First-principles data

At the PBEsol level, orthorhombic Y<sub>3</sub>Se<sub>2</sub>S [Immm] shows a DOS within ~0.4 eV of E<sub>F</sub> of 0.442 states/eV per atom, an intraband plasma frequency ω<sub>p</sub> (isotropic average) of 5.294 eV, a ρ × λ (directional average) of 13.59 10⁻¹⁶ Ω m² and an E<sub>mix</sub> (ref. YS and YSe, both Fm-3m) of 2.801 meV per atom.
At the AM05 level, a neutral tantalum antisite on the aluminum site (site 6 of 6) in orthorhombic TiTa<sub>2</sub>NbAl<sub>12</sub> [Pmmm] (32 atoms per supercell) (remark: doubtful: the average over energy may be far from the value at the Fermi level itself, and can even change the other way) shows a DOS within ~0.4 eV of E<sub>F</sub> of 0.296 states/eV per atom.
According to PBEsol, a neutral Al vacancy (11-fold site) in Pt2Al3 [P-3m1] (under -0.8% of biaxial strain in the (0001) plane, 30-atom cell) has a DOS within ~0.4 eV of E<sub>F</sub> of 0.258 states/eV per atom.
At the PBE level, tetragonal MnCoIn<sub>2</sub> [P4/mmm] shows a DOS within ~0.4 eV of E<sub>F</sub> of 0.995 states/eV per atom, a degree of spin polarisation around E<sub>F</sub> of -50.88 % and a highest spin moment of any atom of 3.275 Bohr magnetons.
At the r2SCAN level, oxygen-site nitrogen (6-fold site) in orthorhombic BaCuO<sub>2</sub> [Cmcm] (25% N-doped) shows a DOS within ~0.4 eV of E<sub>F</sub> of 0.451 states/eV per atom.
At the LDA level, orthorhombic CoNi<sub>3</sub>Si<sub>8</sub> [Pmmm] shows a DOS within ~0.4 eV of E<sub>F</sub> of 0.186 states/eV per atom.
According to r2SCAN+SOC, monoclinic Sn<sub>2</sub>Si<sub>4</sub>C<sub>5</sub>Ge [Cm] has a DOS within ~0.4 eV of E<sub>F</sub> of 0.053 states/eV per atom.
At the vdW-DF-cx level, ZrTi3N4 [Cmmm] shows a DOS within ~0.4 eV of E<sub>F</sub> of 0.413 states/eV per atom.
At the PBEsol level, a neutral thorium antisite on the aluminum site in hexagonal ThAl<sub>3</sub> [P6<sub>3</sub>/mmc] (24 atoms per supercell) shows a DOS within ~0.4 eV of E<sub>F</sub> of 0.580 states/eV per atom.
According to PBE+D3(BJ), Bi substituting for Pt (next to 1 S, 3 Se and 2 Te) in Pt5S5Se3Te2 [Cm] (20% Bi) has a DOS within ~0.4 eV of E<sub>F</sub> of 0.280 states/eV per atom.
At the r2SCAN+rVV10 level, HfTi [C2/m] shows a DOS within ~0.4 eV of E<sub>F</sub> of 1.031 states/eV per atom.
At the LDA level, orthorhombic WMo<sub>2</sub>VS<sub>8</sub> [Imm2] shows a DOS within ~0.4 eV of E<sub>F</sub> of 0.235 states/eV per atom.
According to r2SCAN, silicon-site antimony (site 4 of 5) in triclinic Sn<sub>3</sub>Si<sub>5</sub> [P1] (1 out of 20) has a DOS within ~0.4 eV of E<sub>F</sub> of 0.169 states/eV per atom.
At the r2SCAN+rVV10 level, a neutral selenium antisite on the tungsten site in hexagonal NbWSe<sub>4</sub> [P-6m2] (-2.4% biaxial strain in the (0001) plane, 24-atom supercell) shows a DOS within ~0.4 eV of E<sub>F</sub> of 0.547 states/eV per atom.
According to PBEsol, orthorhombic HfNb<sub>2</sub>VO<sub>8</sub> [Pmmm] has a DOS within ~0.4 eV of E<sub>F</sub> of 0.431 states/eV per atom, a degree of spin polarisation around E<sub>F</sub> of 56.87 % and a highest spin moment of any atom of 1.796 Bohr magnetons.
At the PBEsol level, tetragonal MgY<sub>2</sub>Ge<sub>2</sub> [P4/mbm] shows a DOS within ~0.4 eV of E<sub>F</sub> of 0.322 states/eV per atom.